When Ru(EtCp)2 adsorbed on amorphous Si3N4 with 4.3 NH2 and 4.3 NH per nm² (not dissociated, surface concentration 0.86E14 cm-2) is calculated with rev-vdW-DF2//r2SCAN+rVV10 (remark: not checked against measurements; one small patch, and a learned potential made the glass; the surface is metastable, as it has a lower form), the adsorption energy E_ads (negative = exothermic) is -0.81 eV.

We ran rev-vdW-DF2//r2SCAN+rVV10 on 1,3-dimethylimidazol-2-ylidene adsorbed on Si0.5Ge0.5(100)-(2×1), with one H on each dimer atom (not dissociated, surface concentration 0.82E14 cm-2) (remark: not checked against measurements; one random arrangement of the alloy; at best metastable, as a reacted form is lower in r2SCAN+rVV10; a bond of the surface opens) and found that its adsorption energy E_ads (negative = exothermic) is -0.78 eV.

When SiH3(NMe2) adsorbed on hydroxylated wurtzite ZnO(10-10), with 3.0 terminal OH, 3.0 bridging OH and 3.0 H2O per nm² (not dissociated, surface concentration 0.75E14 cm-2) is calculated with rev-vdW-DF2//r2SCAN+rVV10 (remark: not checked against measurements; at best metastable, as a reacted form is lower in r2SCAN+rVV10), the adsorption energy E_ads (negative = exothermic) is -0.50 eV.

When AlMe2(OiPr) adsorbed on bare InP(110) (coverage 0.68 per nm², intact) is calculated with rev-vdW-DF2//r2SCAN+rVV10 (remark: the same calculation in r2SCAN+rVV10 missed its lab check; counts from the monomer, though the vapour can be largely dimers), the adsorption energy E_ads (negative = exothermic) is -1.63 eV.